First-principles data

Sn2SrSb2 (R-3m, #166), start: HSE06 | G0W0@HSE06 with spin-orbit coupling | G0W0 class margin: 0.00 eV | E_inv (G0W0, negative for inverted bands): 0.00 eV
Sn4Ru3Sb3 (Im-3m, #229), start: HSE06 | G0W0@HSE06 with spin-orbit coupling | G0W0 class margin: 0.90 eV | E_inv (G0W0, negative for inverted bands): 0.90 eV
SrBi3 (C2/m), start: HSE06 | G0W0@HSE06 with spin-orbit coupling | G0W0 class margin: 0.01 eV | E_inv (G0W0, negative for inverted bands): -1.10 eV